Computed values

Within DFT (r2SCAN), the tetragonal Ca5AuZn4 (1 1 0) surface (P4/mmm, tetragonal) (7.6 Å film) is found to have a surface energy σ of 0.74 J/m2. Within DFT (r2SCAN), the hexagonal YZr3 (0001) surface (P6_3/mmc, hexagonal) (10.4 Å film) is found to have a surface energy σ of 1.50 J/m2. Within DFT (r2SCAN), the (11-20) surface of LiAuC2 (P-6m2) (16.9 Å film) is found to have a surface energy σ of 0.33 J/m2. the orthorhombic NbFeGe (0 1 0) surface (Pnma, orthorhombic) (9.5 Å film) was studied in PET-OMat-S (machine-learned potential), where its surface energy σ equals 2.14 J/m2. Within MACE-MPA-0 (machine-learned potential), the tetragonal Co3GaAl2 (1 1 0) surface (P4/mmm, tetragonal) (6.0 Å film) is found to have a surface energy σ of 1.86 J/m2. the fluorite CeO2 (1 1 1) surface (6.2 Å film) was studied in hybrid DFT (HSE06), where its surface energy σ equals 0.78 J/m2. Experiment gives CeO2 (Fm-3m) a mean surface energy of 1.16 J/m² (surface enthalpy, anhydrous surface, averaged over facets, calorimetry on nanoparticles). Within DFT (PBEsol), the (100) surface of KTlS (P21/m) (16.7 Å film) is found to have a surface energy σ of 0.19 J/m2. Within rVV10, the (110) surface of Hf3Si (I-4) (7.6 Å film) (remark: doubtful: it includes the strain energy of another functional's geometry) is found to have a surface energy σ of 2.07 J/m2. the monoclinic LaRuSi2 (0 1 0) surface (P2_1/m, monoclinic) (4.1 Å film) was studied in DFT (r2SCAN), where its surface energy σ equals 1.36 J/m2. the orthorhombic Pb2CdS3 (1 0 0) surface (Imm2, orthorhombic) (8.4 Å film) was studied in DFT (PBEsol), where its surface energy σ equals 0.29 J/m2. the trirutile NiTa2O6 (0 0 1) surface (4.5 Å film) was studied in DFT (PBEsol), where its surface energy σ equals 2.91 J/m2. the trigonal RaCoO6At (11-20) surface (P312, trigonal) (10.4 Å film) was studied in r²SCAN+rVV10, where its surface energy σ equals 0.90 J/m2. The (110) surface of Ti2CoPd (P4/mmm) (7.9 Å film) was studied in EAM (force field), where its surface energy σ equals 1.59 J/m2. the tetragonal Nb3W4Mo (1 1 0) surface (P4mm, tetragonal) (6.7 Å film) was studied in DFT (r2SCAN), where its surface energy σ equals 3.08 J/m2. the orthorhombic LaNiAu2 (0 1 0) surface (Cmcm, orthorhombic) (14.6 Å film) was studied in DFT (PBEsol), where its surface energy σ equals 1.16 J/m2. Within r²SCAN+D3(BJ), the monoclinic ordered Cd0.8Hg0.2O (1 0 0) surface (C2/m, monoclinic) (4.8 Å film) is found to have a surface energy σ of 1.66 J/m2.